Computed values

[HSE] α-quartz SiO2 (P3221), vacancy of O next to a vacancy of Si, charge +1, spin 1/2, about C1 symmetry, nucleus: O with 1 O at 1.32 Å and 1 Si at 1.90 Å, part of the defect and with the most spin (remark: this charge is never the stable one): local p-channel spin population (PAW-sphere projection) = 0.421 electrons